Calculated properties

CH3C(CH2)OH adsorbed on the Al/Ru-terminated RuAl(110) surface by rev-vdW-DF2 -> ΔZPE of adsorption -0.03 eV, q_ads (Bader) -0.56 e, ΔΦ upon adsorption (1 adsorbate per 1.01 nm²) -0.62 eV, maximum harmonic vibrational wavenumber of the adsorbate 3428 cm⁻¹